Calculated properties

[r2SCAN on HSE06 geometries] beta-Si3N4, phosphorus–magnesium complex (P_Si–Mg_Si), spin-1 center in the +1 charge state, symmetry close to C1: net spin on all the Mg atoms = 0.00 electrons, net spin on all the N atoms = 2.03 electrons, net spin on all the P atoms = 0.00 electrons, net spin on all the Si atoms = -0.03 electrons
[r2SCAN with HSE06 band edges] Ga7AlAs8 in No. 216, copper at an interstitial site, alloy with ordered site occupancies (remark: a lower state may be missing; a charge may not be stable; the guest may have taken a host atom's site; a further charge may be stable): lowest stable charge = -1 e
[HSE06 on r2SCAN geometries] a-In-Zn-O (cation ratio In:Zn = 2:1), O atom (bonded to 3 In and 1 Zn; 3.42 Å from the defect) at interstitial H (charge -1; as H on metal; nearest metals Zn at 1.7 Å, In at 1.9 Å, Zn at 2.8 Å, Zn at 3.0 Å and Zn at 3.4 Å) (remark: such values missed their lab check; a learned potential made the glass; usually not the lowest form at this charge; includes a lasting rearrangement of the glass; the sign means little, as η is near 1): quadrupole coupling C_Q of ¹⁷O = 2.86 MHz
[r2SCAN+rVV10 on rev-vdW-DF2 geometries] Si(110), with one H on each top Si atom, ordered monolayer of the alkyne C10H18 (Si-H* + R-C≡CH → Si-CH=CHR*, R = octyl) (remark: this kind of calculation missed its lab check): packing density with the lowest energy per molecule (out of 3.19 and 4.79) = 3.19 molecules/nm²
[r2SCAN+rVV10] freestanding ZrO2 membrane with (111) faces and 6 cation layers, derived from the monoclinic P21/c polymorph, clean surfaces, 2 La substituting for Zr and 1 O vacancy per 49 Å² cell, dopants in the surface cation layer (remark: not checked against measurements): mean change on doping in the bond vectors of cation layer 1 (counted from the face near the dopants) = 0.53 Å, mean change on doping in the bond vectors of cation layer 2 (counted from the face near the dopants) = 0.24 Å, mean change on doping in the bond vectors of cation layer 3 (counted from the face near the dopants) = 0.06 Å, mean change on doping in the bond vectors of cation layer 4 (counted from the face near the dopants) = 0.02 Å, mean change on doping in the bond vectors of cation layer 5 (counted from the face near the dopants) = 0.01 Å, mean change on doping in the bond vectors of cation layer 6 (counted from the face near the dopants) = 0.00 Å
[DFT (PBEsol)] RuO2 in No. 136, rutile-type, tension parallel to [001] (other stress components fully relaxed) (remark: past the first instability in r2SCAN): true tensile stress (at 15% tensile strain) = 53.8 GPa, true tensile stress (at 17.5% tensile strain) = 57.2 GPa, true tensile stress (at 20% tensile strain) = 58.5 GPa, true tensile stress (at 21.2% tensile strain) = 57.9 GPa, true tensile stress (at 22.5% tensile strain) = 56.0 GPa
[HISS] (N2)_i in a-InGaO (In:Ga = 2:1), at a void-edge site hosting molecular N2 at q = 0, one N coordinated to In at 2.45 Å, the other not metal-coordinated, EF = EC, N2 gas reference (remark: a learned potential made the glass; not checked against measurements; without dispersion; one site in one model): formation energy (charge 0) = 0.84 eV
[DD-PBE0 on HSE06 geometries] cubic Y2O3 in Ia-3, Fe on Y's site, charge -1, spin 2, on the Y site with 6 O at a mean 2.28 Å, about Ci symmetry, nucleus: O with 3 Y at 2.22 to 2.28 Å and 1 Fe at 2.30 Å, 2.3 Å from the atom with the most spin, mean of 4 alike: isotropic ¹⁷O hyperfine coupling a = -6.56 MHz, axial ¹⁷O hyperfine coupling b (A∥ = a + 2b) = -1.40 MHz, quadrupole coupling eQVzz/h of ¹⁷O = -1.84 MHz, net spin on the atom (in its Voronoi cell) = 0.032 electrons
[RPBE//r2SCAN+rVV10] germanium (100) surface in the 2×1 reconstruction with one fluorine atom at each end of every dimer, etch step (*Ge)2(*GeF)GeF + H2O(g) + H2O(g) → (*Ge)2(*GeF)Ge(OH) + HF(g) + H2O(g) (H2O replacing F, with a second H2O as the proton's relay), periodic slab with a lateral area of 1.28 nm² (remark: r2SCAN+rVV10 missed its lab check on barriers): activation barrier (from the adsorbed state) = 0.19 eV, transition-state energy (relative to the separated reactants) = -0.15 eV, reverse barrier (from the adsorbed products) = 0.15 eV, overall barrier (largest rise from any state to a later one, desorption included) = 0.57 eV
[r2SCAN meta-GGA] ZrSiO4 in No. 141, hydrogen at an interstitial site, total magnetization (μB): 0 for q = +1, 1 for q = 0 (remark: one charge is never the lowest (negative U)): mass-weighted displacement ΔQ between the charge states (+1/0) = 1.07 amu^½ Å, largest displacement of an atom between the charge states (+1/0) = 0.07 Å
[G0W0@ωB97X-D3(BJ)//ωB97X-D3(BJ)] gaseous PtOCl, name: chlorooxoplatinum (remark: not checked against measurements; a ground state's spin is unsure; spin-contaminated): binding energy of occupied level 1 (counted from the highest, with levels of like energy grouped) = 10.5 eV, binding energy of occupied level 2 (counted from the highest, with levels of like energy grouped) = 10.5 eV, binding energy of occupied level 3 (counted from the highest, with levels of like energy grouped) = 10.7 eV, binding energy of occupied level 4 (counted from the highest, with levels of like energy grouped) = 11.4 eV, binding energy of occupied level 5 (counted from the highest, with levels of like energy grouped) = 11.7 eV, binding energy of occupied level 6 (counted from the highest, with levels of like energy grouped) = 11.9 eV
[HSE06 on r2SCAN geometries] amorphous InGaZnO4 cooled from the melt at 3 K/ps, O atom (bonded to 1 Ga and 2 Zn at 1.81 to 2.04 Å), melt-quench model no. 6, without defects (remark: such values missed their lab check; a learned potential made the glass): quadrupole coupling C_Q of ¹⁷O = -6.02 MHz
[HSE06 hybrid DFT] monoclinic ZrO2 in No. 14, nitrogen–chlorine complex (N_O–Cl_O), charge -1, spin 1/2, on the O site with 4 Zr at a mean 2.21 Å and the O site with 3 Zr at a mean 2.09 Å, about C1 symmetry, nucleus: Zr with 7 O at 2.06 to 2.30 Å, 5.56 Å from the atom with the most spin: net spin on the atom (in its Voronoi cell) = 0.005 electrons, net s spin on the atom (in its PAW sphere) = 0.001 electrons, net d spin on the atom (in its PAW sphere) = 0.003 electrons
[PBEsol ΔSCF on r2SCAN+rVV10 geometries] bare Cu(111) surface, C atom (bonded to 3 H and N; one of 8 alike) of intact adsorbed Ge(NMe2)4, adsorbed at a surface density of 1.14 × 10¹⁴ per cm² (remark: not checked against measurements; the hole is probably overscreened in this small cell): core-level C 1s binding-energy shift (relative to C bonded to 3 H and N in gaseous Ge(NMe2)4, after adding the adsorbate-free surface's work function) = -0.35 eV
[TASK] O vacancy near the interface of amorphous HfO2 on single-layer WS2, distance to interface 2 = 3.0 Å, in a-HfO2, Hf coordination number 4 (remark: one site in one model; a nearby site is lower; a lower state of another sort isn't counted; a lower structure may be missing; the same calculation in HSE06 missed its lab check): effective correlation energy U (charge +1) = 0.17 eV
[DD-PBE0 on r2SCAN+rVV10 geometries] perovskite SrHfO3 with 1 C for Hf in 8 formula units, stress-free, space group P1 (remark: not checked against measurements): theoretical band gap = 6.58 eV
[HSE06 on r2SCAN+rVV10 geometries] polar orthorhombic ZrO2 (space group Pca2_1) with 3.12% of the cations replaced by Si and 3.12% by Ti, zero external stress, one special quasi-random Zr30SiTiO64 cell, domain-wall-free switching with interchange of the spacer and polar layers (remark: not checked against measurements; the polar phase is strongly distorted; the path passes a structure below both polar states): switching barrier = 2.1 meV per formula unit
[rev-vdW-DF2] Mo(CH2CHCHCH2)(CH2CHCCH2) adsorbed on Mo(110) precovered with 8.0 O per nm², 1.12 nm² cell (remark: the layer rearranges into a higher form than its reference, and a lower one may exist): net Bader charge on the adsorbate = -0.97 e, work function change on adsorption = -1.10 eV, highest harmonic wavenumber of the adsorbate = 3125 cm-1
[r2SCAN+rVV10//rev-vdW-DF2] the reaction Ru(dmpd)2* → Ru(CH3C(CH)CHC(CH2)CH3)(dmpd)* + H* on Ru(0001) precovered with 5.0 O per nm², 1.59 nm² cell, dmpd: 2,4-dimethylpentadienyl (remark: the same calculation in rev-vdW-DF2 missed its lab check on clean surfaces' barriers): activation barrier from the adsorbed reactant = 0.32 eV, energy of the transition state less that on the clean surface, both relative to the gas = 0.29 eV
[one-shot HSE06 on r2SCAN+rVV10 orbitals and geometries] freestanding Hf0.5Zr0.5O2 membrane with (011) faces and 3 cation layers, derived from the antipolar orthorhombic Pbca polymorph, hkl relative to a 10.0 Å × 5.2 Å × 5.1 Å cell, alternating Hf and Zr cation planes, unpassivated (remark: not checked against measurements; the film left that phase as it relaxed, and what it became depends on the search; the k-mesh can miss a band edge): ionisation energy (mean of both faces) = 7.84 eV, electron affinity (mean of both faces) = 2.48 eV
[PW6B95-D3(BJ)//ωB97X-D3(BJ)] abstraction NiCl2(g) + SiCl3(g) → NiCl(g) + SiCl4(g) (remark: the same calculation in ωB97M-V missed its lab check on transition metals' reaction enthalpies): reaction enthalpy at 298 K = -98.7 kJ/mol
[optB88-vdW//rev-vdW-DF2] cyclo[C(CH3)CH2CH2CHCH]* on Hf/N-terminated HfN(100) (remark: the same calculation in rev-vdW-DF2 missed its lab check): formation energy (against CH4(g) and H2(g)) = 4.20 eV
[rev-vdW-DF2] a bilayer of MoSiGeN4 (N-Ge-N-Mo-N-Si-N from the bottom) on MoSi2N4 midway between AbBcBbA BaAcAaB and AbBcBbA CbBaBbC stacking, sites lettered from the bottom, anions in capitals, strained to a common lattice (remark: not checked against measurements): energy relative to AbBcBbA BaAcAaB stacking = 29.35 meV per unit cell, interlayer spacing between the facing atomic planes = 3.036 Å, electrostatic potential step (vacuum above minus below) = 578.5 mV
[r2SCAN on HSE06 geometries] beta-Ga2O3, nitrogen–lithium complex (N_O–Li_Ga), charge +1, spin 1, on the Ga site with 4 O at a mean 1.84 Å and the O site with 3 Ga at a mean 1.91 Å, about C1 symmetry (remark: such values missed their lab check; not corrected for spin contamination): zero-field splitting D (spin-spin part only) = 40670 MHz, size of the zero-field splitting E (spin-spin part only) = 226 MHz